compound, symmetry, case, theory, remark, result
ScVAu4, "P4/mmm, no. 123", "Ag_Au defect (next to 5 Au, 4 Sc and 1 V), substitution level 1/16", HSE06 hybrid DFT, -, largest single-site spin moment (m_max) 2.463 μ_B
wurtzite CdSe, -, "Si_Se defect, substitution level 1/18", r2SCAN meta-GGA, doubtful, largest single-site spin moment (m_max) 0.589 μ_B
PtFeO2, -, "film with its surfaces parallel to the (11-20) planes, ≈8-Å-thick layer with the outermost Fe substituted by Ni, indices in the ordered crystal's lattice basis", HSE06 hybrid DFT, -, largest single-site spin moment (m_max) 2.211 μ_B
Cs2TeI4, "I4/mmm, no. 139", "Va_Te[0] defect, 28 atoms/cell", DFT-LDA, -, largest single-site spin moment (m_max) 0.000 μ_B
GdCuO2, "R-3m, no. 166", "(11-20) facet, thickness t = 3.6 Å", r2SCAN meta-GGA, -, largest single-site spin moment (m_max) 6.870 μ_B
MnSn4Te5, "I4, no. 79", "(110) facet, thickness t = 20.7 Å", r2SCAN meta-GGA, not the ground state, largest single-site spin moment (m_max) 4.579 μ_B
Cu2NiSiO5, "C2/m, no. 12", "Ni_i[0] defect, 36 atoms/cell", r²SCAN+rVV10, -, largest single-site spin moment (m_max) 1.692 μ_B
CaCrF5, "C2/c, no. 15", -, OFR2, -, largest single-site spin moment (m_max) 2.795 μ_B
VOF, "Pnma, no. 62", -, HSE06 hybrid DFT, -, largest single-site spin moment (m_max) 1.701 μ_B
Sn3GeSi2, "I-4m2, no. 119", "Va_Sn[0] defect (next to 4 Si), 30 atoms/cell", HISS, -, largest single-site spin moment (m_max) 0.227 μ_B
CrBr2, "P42/mnm, no. 136", "(001) facet, thickness t = 9.4 Å", vdW-DF-cx, -, largest single-site spin moment (m_max) 4.057 μ_B
BaOsF6, "R-3, no. 148", "(11-20) facet, thickness t = 11.2 Å", r2SCAN meta-GGA, -, largest single-site spin moment (m_max) 1.190 μ_B
Cr2TeO6, -, "film with its surfaces parallel to the (001) planes, approximately 9 Å thick, with S on the outermost O sites", r2SCAN meta-GGA, -, largest single-site spin moment (m_max) 2.865 μ_B
MgMnBi2S4Br2, "C2/m, no. 12", -, DFT (PBEsol), not the ground state, largest single-site spin moment (m_max) 4.230 μ_B
SiO2, "P6322, no. 182", "Re_Si defect, with 25% rhenium", WC, "doubtful: differences from other cells or methods may come from unequal k-meshes, smearings or other settings", largest single-site spin moment (m_max) 0.397 μ_B
scheelite-type KRuO4, -, "Sr_K defect, substitution level 1/4", r2SCAN meta-GGA, -, largest single-site spin moment (m_max) 0.577 μ_B
LiPrO2, P21/c, -, HLE17, -, largest single-site spin moment (m_max) 1.981 μ_B
BaH5O3Br, P4/nmm, "N substituting for O (1-fold site), 1 in 12", r²SCAN+D3(BJ)-ATM, doubtful: the result may have an error that comes from the set-up or the analysis, largest single-site spin moment (m_max) 0.297 μ_B
EuTiO3Cl, -, "film with its surfaces parallel to the (100) planes, approximately 9 Å thick, with S on the outermost O sites", r2SCAN meta-GGA, -, largest single-site spin moment (m_max) 6.216 μ_B
ZnVF5, "C2/c, no. 15", -, r²SCAN+D3(BJ)-ATM, -, largest single-site spin moment (m_max) 1.631 μ_B
CmO2, "Fm-3m, no. 225", "(110) facet, thickness t = 9.5 Å", PBEsol+SOC, -, largest single-site spin moment (m_max) 5.783 μ_B; largest magnitude of the atomic orbital moment μL 0.584 μ_B
Rb3WO3F3, R3, "N substituting for O, 1 in 9", PBE0, "doubtful: differences from other cells or methods may come from unequal k-meshes, smearings or other settings", largest single-site spin moment (m_max) 0.622 μ_B
VCdI4, C2/m, "sheet, 1 layer", r²SCAN+D3(BJ), -, largest single-site spin moment (m_max) 2.791 μ_B
tetragonal MoO2, -, -, DFT (PBEsol), "doubtful: differences from other cells or methods may come from unequal k-meshes, smearings or other settings", largest single-site spin moment (m_max) 1.200 μ_B